HSE06 run on AlPd2 in I4/mmm, (0 0 1)-oriented surface, 14.8 Å thick film finished: electron work function = 4.76 eV
PBEsol run on InNiSr in Pnma finished: atomic volume = 22.4 Å³/atom
PBEsol run on PdAg5Sn2 in P3m1, neutral Pd vacancy, 32-atom cell finished: density of electronic states g(E) within roughly 0.4 eV on either side of the Fermi level = 0.342 states/eV per atom
LDA run on rhombohedral KNbO3 in R3m finished: CBM effective mass = 0.85 m0
PET-OMat-S (machine-learned potential) run on Sr2Mg2GaSn in Pmc21 finished: bulk elastic modulus = 33 GPa
r2SCAN+D3(BJ)-ATM+SOC run on HfPdAgAl in F-43m, (110) surface, 11.4 Å film finished: density of electronic states g(E) within roughly 0.2 eV on either side of the Fermi level = 0.498 states/eV per atom
r2SCAN run on Au in Im-3m, Ca substituting for Au, 1 in 32 finished: substitutional energy = -2.06 eV
HSE06 run on Cr2Pt6B, (111) film, about 14 Å thick (on the ordered crystal's own axes), with V for the outermost Cr finished: density of electronic states g(E) within roughly 0.2 eV on either side of the Fermi level = 0.288 states/eV per atom, spin polarization near the Fermi level = 6.74 %, largest atomic spin magnetic moment = 3.622 μB